Computed values

| compound | space group | system | functional | remark | result |
|---|---|---|---|---|---|
| gallium arsenide | F-43m | in tension along [110], other stresses relaxed | RPBE | - | true stress at 15% tensile strain 9.34 GPa; true stress at 17.5% tensile strain 10.0 GPa; true stress at 20% tensile strain 10.5 GPa; true stress at 22.5% tensile strain 10.7 GPa; true stress at 25% tensile strain 10.9 GPa; true stress at 27.5% tensile strain 10.8 GPa |
| 4H-silicon carbide | - | tin replacing carbon, on the 2b site with 4 Si neighbours at a mean 1.88 Å | DD-RSH-CAM | - | minimum stable charge state 0.00 e |
| reaction 2 Co(iPr-dad)2(g) + 9 Al(N(CH3)2)3(g) → Co2Al9(s) + 14 CH3CHCH2(g) + 35 HCN(g) + 71/2 H2(g) + 9 CH4(g) | - | iPr-dad: 1,4-diisopropyl-1,4-diazabutadiene | rev-vdW-DF2 | this method missed its lab check, putting depositions too far uphill | electronic reaction energy ΔEr 71.53 eV; reaction free energy at 200 °C with each gas at 1 bar 1.66 eV; reaction free energy at 300 °C with each gas at 1 bar -10.46 eV; reaction free energy at 400 °C with each gas at 1 bar -22.60 eV |
| reaction Ru(CH3C(CH2)C(CH2)CH2)* → Ru* + CH3C(CH2)C(CH2)CH2* on Ru/Si-terminated CsCl-type RuSi(110) | - | - | rev-vdW-DF2 | a much lower path may exist; DFT didn't follow the whole path | Ru-C bond length in the transition state (breaking bond) 2.12 Å; ν_imag of the transition state (magnitude, slab frozen) 139 cm⁻¹; net Bader charge of the adsorbate at the transition state -0.64 e; ΔZPE‡ (forward) -0.08 eV |
| SiH2Cl2 adsorbed on amorphous Si3N4 with 4.3 NH2 and 4.3 NH per nm² | - | coverage 0.86 per nm², intact | r2SCAN+rVV10 | not checked against measurements; one small patch, and a learned potential made the glass; the surface is metastable, as it has a lower form | adsorbate binding energy Eb (more negative = stronger binding) -0.90 eV |
| platinum replacing one ruthenium atom in the topmost atomic plane of the aluminum/ruthenium-terminated (110) surface of RuAl | - | - | r2SCAN+rVV10 on rescaled rev-vdW-DF2 geometries | the same calculation in rev-vdW-DF2 missed its lab check on pure metals; the slab may have a lower magnetic state | Pt_Ru defect formation energy with chemical potentials from solid Pt and solid Ru -1.78 eV; segregation energy relative to the equivalent site 4.2 Å below the surface (negative if this site is favored) -0.32 eV |
| gas-phase oxidative addition Ru(PhEt) + CH3OH → RuH(CH3O)(PhEt) | - | PhEt: ethylbenzene | transition-state theory with Eckart tunneling on ωB97M-V//ωB97X-D3(BJ) (ωB97X-V for some structures) | this method missed its lab check on rates; needs a change of spin, so may be far slower; may be far slower at low pressure | log10(k∞/cm³ molecule⁻¹ s⁻¹) at 100 °C on the singlet surface -16.1; log10(k∞/cm³ molecule⁻¹ s⁻¹) at 200 °C on the singlet surface -16.0; log10(k∞/cm³ molecule⁻¹ s⁻¹) at 300 °C on the singlet surface -15.9; log10(k∞/cm³ molecule⁻¹ s⁻¹) at 400 °C on the singlet surface -15.8 |
| zinc-blende gallium antimonide | F-43m | carbon replacing gallium | r2SCAN+rVV10 with HSE06 band edges | this method missed its lab check | minimum stable charge state -1 e |
| monoclinic hafnium oxide | - | oxygen–oxygen complex (O_i–O_i), charge -1, spin 1/2, about C1 symmetry, nucleus: Hf with 7 O at 2.05 to 2.25 Å, 3.02 Å from the atom with the most spin | HSE | this charge is never the stable one | ∫(ρ↑ − ρ↓) dV over the atom's Voronoi cell -0.010 electrons; integrated p spin density inside the atomic PAW sphere -0.001 electrons; d-orbital spin population in the atom's PAW sphere -0.009 electrons |
| diffusion of the Co self-interstitial along the coincidence interface of B20 CoSi(001) with Ti-terminated TiN(111) | - | matched at 6:15 surface cells, rotated by 0°, TiN strained by 1.5% and -2.4% | RPBE | the same calculation in r2SCAN missed its lab check; an idealized interface; the defect's lowest form includes an antisite, and might come apart; not relaxed in its magnetic state; the interface was relaxed in a higher electronic state | ΔE_seg (reference: same defect in bulk CoSi, negative = segregation favored) -2.98 eV |
| amorphous In-Ga-Zn oxide (In:Ga:Zn = 1:1:2) | - | Zn atom (bonded to 4 O; 3.21 Å from the defect) at an O vacancy holding one H (charge -1; as H on metal; the missing O was bonded to 1 Ga and 2 Zn; nearest metals Ga at 1.8 Å, Zn at 2.0 Å, Zn at 2.6 Å, Zn at 3.2 Å and Zn at 3.7 Å) | HSE06 on r2SCAN geometries | such values missed their lab check; a learned potential made the glass; it may ionize in a larger cell; metals trap two of the electrons, and in HSE06 such forms are almost never as stable as charge +1; includes a lasting rearrangement of the glass | ⁶⁷Zn NQCC (C_Q) 16.4 MHz |
| wurtzite ZnO doped with 50% Be on the cation sites | - | stress-free, one quasi-random Zn24Be24O48 cell | r²SCAN | the same calculation in HSE06 missed its lab check | calculated band gap (counting any defect levels) 3.06 eV |
| CH4 adsorbed on δ-Ni2Si(100) (b < a < c setting) with Ni termination | - | - | rev-vdW-DF2 | this method missed its lab check | adsorption energy ΔE_ads (exothermic negative) -0.25 eV |
| hydroxylated w-ZnO(10-10) with terminal OH, bridging OH and H2O coverages of 3.0, 3.0 and 3.0 nm⁻² respectively | - | band of the antisymmetric O-H stretch of hydrogen-bonded OH2 bonded to Zn (4 modes per cell), 1.3 nm² cell | GGA-PBEsol | not checked against measurements; rough, from few k-points | absolute IR intensity A per cell (E ∥ surface, both directions summed) 6000 km/mol |
| the reaction AlH(CH3)* → Al(CH3)* + H* on Al/Co-terminated CoAl(110) | - | - | harmonic transition-state theory on optB88-vdW//rev-vdW-DF2 | the same calculation in rev-vdW-DF2 missed its lab check on barriers | log10(k_rev/s⁻¹) at 300 °C, per site at unit coverages 12.0 |
| near-interface Ga dangling bond backed by three N, SiO2 on the polar faces of GaN | - | 0.7 Å into the GaN from interface 1, the Ga face, (0001), of GaN against SiO2, total charge +1, reaction: Ga-H + H on an anion → bare Ga + H2 | r²SCAN | one path at one site in one model; not checked against measurements | ETS − EIS 0.47 eV |
| dissociative (e,2e) reaction of gas-phase NbBr yielding Nb⁺ and atomic Br | - | - | ωB97M-V//ωB97X-D3(BJ) | not checked against measurements; includes a large, rough spin-orbit shift; an atom's spin-orbit lowering may be too small | minimum energy thermochemically required for the reaction at 0 K 10.42 eV |
| rutile TiO2 codoped with 1 Al_Ti and 1 Ta_Ti per 8 f.u. | - | lowest arrangement found, (110) film clamped to the lattice of RuO2, space group Cm, the ideal rutile cell's axes a ≤ b, single domain at 0 K and fixed strain | GGA-PBEsol | the same calculation in r2SCAN+rVV10 missed its lab check; for one orientation of the dopants; the field probably drives it into or near another form; the cell is polar, so this may be a frozen ferroelectric's response; undoped rutile TiO2 comes out much too soft | secant permittivity along the film normal between ±1 MV/cm 191; out-of-plane polarization change ΔP⊥ under a field of 1 MV/cm applied in the stiffer sense 7.40 μC/cm2; out-of-plane energy storage density at 1 MV/cm (stiffer polarity) 3.68 J/cm³ |
| HfO2 (monoclinic, (010) orientation) between TiN(001) electrode layers | - | model's 2 Hf atoms bonded to seven O and one N in the monoclinic HfO2(010) in a stack | PBEsol on r2SCAN geometries | atoms' shifts narrowly missed their lab check; one small model of the interface; the stack has a lower, rebuilt form; the shift's zero is unsure by a few tenths of an eV; the frozen core made Hf's shifts 21% too large in test molecules | site-averaged Hf 4f core-level binding-energy shift (initial-state approximation, referenced to the mean for monoclinic HfO2(010) sites 3 to 5.5 Å from the metal) 0.18 eV; minimum initial-state Hf 4f core-level shift relative to the mean line position 3 to 5.5 Å from the metal in monoclinic HfO2(010) 0.01 eV; maximum initial-state Hf 4f core-level shift relative to the mean line in monoclinic HfO2(010) at 3 to 5.5 Å from the metal 0.35 eV |
| bixbyite indium oxide | Ia-3 | iron interstitial, charge +3, 5 unpaired electrons | r²SCAN | - | 2nd to 4th shortest Fe–In interatomic distance 2.72 Å; bond-stretching force constant between iron and each of its 2nd to 4th closest indium atoms 6.3 eV/Å² |
| Al_Ga with added F near the a-Al2O3/a-InGaZnO4 interface | - | 0.4 Å into the amorphous InGaZnO4 from interface 1 | HSE | one site in one model; includes a wider rearrangement of the stack; this method missed its lab check | ε(+1/-1) − E_VBM, a-InGaZnO4 1.46 eV |
| tetragonal P42/nmc HfO2 with Al substituting 12.5% of the cation sites and F substituting 6.25% of the anion sites | - | stress-free, one quasi-random Hf28Al4O60F4 cell | r2SCAN+rVV10 | this method missed its lab check; a more distorted form of the stress-free polar phase is lower; the tetragonal cell is distorted, and is tetragonal only on average | energy above the polar orthorhombic phase (Pca2_1) -17.7 meV per formula unit |
| monoclinic (P21/c) ZrO2 with Lu on 12.5% of the cation sites and Nb on 12.5% of the cation sites | - | stress-free, one quasi-random Zr24Lu4Nb4O64 cell | r2SCAN+rVV10 | - | mean qB(Lu) 2.21 e; mean qB(Zr) 2.68 e; mean qB(Nb) 2.87 e; mean qB(O) -1.32 e |
| anatase-phase TiO2 in which 1 Sr and 2 Ta replace Ti atoms in a cell of 16 formula units | - | lowest arrangement found, stress-free, space group C2, the ideal anatase cell's axes a ≤ b | LDA | the same calculation in PBEsol on the r2SCAN+rVV10 structure missed its lab check | aa component of the electronic dielectric tensor 6.31; ε∞ along b 6.31; ε∞ along c 5.70 |
| alpha-quartz SiO2 | P3221 | C on O's site next to interstitial F, in its lowest form at each charge | HSE | not checked against measurements | lowest principal value of the elastic dipole tensor for q = +1, EF = E_VBM (positive = expansive) 0.0 eV; intermediate principal value of the elastic dipole tensor (positive = expansive) for charge state +1, Fermi level at the VBM 3.1 eV; largest eigenvalue of the defect force-dipole tensor at charge +1, with the Fermi level at the valence band edge (positive when the defect expands the lattice) 4.7 eV |
| copper | Fm-3m | freestanding (100) thin film (t = 0.89 nm), 5 atomic layers, 300 K, current along [011] | PBEsol on rescaled r2SCAN geometries | not checked against measurements | ballistic electrical conductance per unit transverse length 13.3 G₀/nm; area-normalized ballistic conductance 1.16 ×10¹⁵ S/m²; (G_bal/A)/(G_bal/A)_bulk 0.978; electrical conductivity normalized to the bulk value for the same constant relaxation time 0.891 |
| bare W(110) slab | - | one impact of a neutral 25 eV Ar atom, incident along the normal, on a line that passes 1.57 Å from W at the top and 1.69 Å from W at the top, slab at 0 K, depths below the host's highest atom, negative above it | r2SCAN molecular dynamics | one trajectory, not a mean | shortest projectile–atom distance in the 35 fs snapshot 1.79 Å; shortest projectile–atom distance in the 61.9 fs snapshot 2.18 Å; shortest projectile–atom distance in the 78.2 fs snapshot 2.79 Å; shortest projectile–atom distance in the 91.7 fs snapshot 3.19 Å; shortest projectile–atom distance in the 117.5 fs snapshot 4.12 Å; shortest projectile–atom distance in the 130.5 fs snapshot 4.64 Å |
| O migration (outward) at Al3Ti(110) (Al termination) | - | 1.4 O atoms/nm², from its most stable site up to 2.15 Å deep to that on the surface | BEEF-vdW + harmonic transition-state theory on rescaled rev-vdW-DF2 geometries and vibrations | not checked against measurements | rate constant at 200 °C expressed as log₁₀(k/s⁻¹) 9.5; rate constant at 300 °C expressed as log₁₀(k/s⁻¹) 10.1; rate constant at 400 °C expressed as log₁₀(k/s⁻¹) 10.5 |
| the second transition state in the aqueous cleavage of the Si-Si bond of Si(SiH3)(OH)2-SiH3 (a cluster model of silicon) by water (helped by HF) | - | 3 further explicit waters, etchant at 1 mol/L, direct path with no adduct; at this point: 2 H transfers | B3LYP-D4/C-PCM | - | Si–Si(leaving group) distance 4.153 Å; imaginary frequency magnitude 1042 cm⁻¹ |
| amorphous InGaZnO4 cooled from the melt at 3 K/ps | - | O atom (bonded to 1 In, 1 Ga and 2 Zn; 2.99 Å from the defect) at interstitial H (charge -1; as H on metal; nearest metals Ga at 1.7 Å, Zn at 1.9 Å, Ga at 2.4 Å, Ga at 2.6 Å and Ga at 3.2 Å) | r²SCAN | not checked against measurements; a learned potential made the glass; usually not the lowest form at this charge; without the cell's charged background, about 0.2 eV higher per unit of positive charge; with the core hole its sign may differ | initial-state oxygen 1s core-electron binding energy minus its mean value in the film without defects 0.06 eV; defect-induced initial-state shift in the O 1s binding energy of the same atom -0.07 eV |
| PtAl | P213 | free-standing 1.72 nm thick (110) film, 30 atomic layers, both faces Al-terminated and cut 0.65 Å above the next Al/Pt layer, 300 K, current along [001] | RPBE on rescaled r2SCAN geometries | not checked against measurements | width-normalized ballistic conductance at ΔEF = -0.2 eV 7.03 G₀/nm; width-normalized ballistic conductance at ΔEF = -0.1 eV 7.17 G₀/nm; width-normalized ballistic conductance at ΔEF = +0.1 eV 7.22 G₀/nm; width-normalized ballistic conductance at ΔEF = +0.2 eV 6.12 G₀/nm |
| Mo(110), with half a layer of O in threefold hollows (2×1) | - | Br atom (bonded to 3 Mo of the surface) of reacted HBr (split into Br (on Mo) and H (on Mo)), coverage 0.89 per nm² | PBEsol ΔSCF on r2SCAN+rVV10 geometries | other products may be lower | Fermi-referenced Br 3d5/2 XPS binding energy calibrated to a single measured peak 69.24 eV |